DFT results

Within MACE-MPA-0 (machine-learned potential), ScNbC2 in R-3m (+0.5% biaxial strain in the (0001) plane) is found to have an E(ε) − E(0) of 0.762 meV atom⁻¹ and a mean in-plane stress σ∥ (positive = tensile) of 2.035 GPa.
Within SevenNet-0 (machine-learned potential), Na3N in P6/mmm (+3.38% shear strain between [0001] and [1-100]) is found to have an E(ε) − E(0) of 1.086 meV atom⁻¹ and a σ_shear of 0.496 GPa.
Li2TaNbO6 in R-3 (+0.75% uniaxial strain along [1-100]) was studied in SevenNet-l3i5 (machine-learned potential), where its E(ε) − E(0) equals 0.373 meV atom⁻¹ and its uniaxial stress σ (positive in tension) equals 1.440 GPa.
Within GFN1-xTB (tight binding), SiGe in Ama2 (+1.5% shear strain between [001] and [010]) is found to have an E(ε) − E(0) of 0.788 meV atom⁻¹ and a σ_shear of 0.725 GPa.
Within DFT-PBE, AlIn2GaO6 in R3 (-3% biaxial strain in the (0001) plane) is found to have an E(ε) − E(0) of 25.07 meV atom⁻¹ and a mean in-plane stress σ∥ (positive = tensile) of -12.25 GPa.
perovskite SrTaNO2 in I4/mcm (+3% biaxial strain in the (100) plane) was studied in PET-OMat-S (machine-learned potential), where its E(ε) − E(0) equals 27.54 meV atom⁻¹ and its mean in-plane stress σ∥ (positive = tensile) equals 10.49 GPa.
Mg2OsH6 in Fm-3m (+2% biaxial strain in the (111) plane, other dimensions held) was studied in DFT-PBEsol, where its E(ε) − E(0) equals 3.589 meV atom⁻¹ and its mean in-plane stress σ∥ (positive = tensile) equals 3.741 GPa.
Within optB88-vdW, NbP in I4_1md (-1.5% uniaxial strain along [001]) is found to have an E(ε) − E(0) of 2.272 meV atom⁻¹ and a uniaxial stress σ (positive in tension) of -2.622 GPa.